Simulation summary

[DFT-PBEsol] lithium iron arsenide(100) slab (space group P4/nmm), film thickness 9.3 Å (remark: doubtful): mean distance to the nearest neighbour = 2.412 Å, distance between the film's outermost nuclei = 7.657 Å, shortest distance between two atoms = 2.255 Å
[DFT-PBE] AlN (space group F-43m), (110) surface, 7.7 Å film (remark: doubtful: it includes the strain energy of another functional's geometry): surface energy = 2.3 J/m²
[DFT-PBEsol] Ru2Al3, (001) slab, ≈14-Å-thick layer: lattice constant a = 3.071 Å, mean distance to the nearest neighbour = 2.518 Å, height between the outermost atoms = 12.51 Å
[DFT-PBE] Au3Cd2(001) slab (space group C2/m), film thickness 9.5 Å (remark: doubtful: the k-mesh, or the interpolation on it, may be too coarse): density of states within about 0.2 eV of the Fermi level = 0.307 states/eV per atom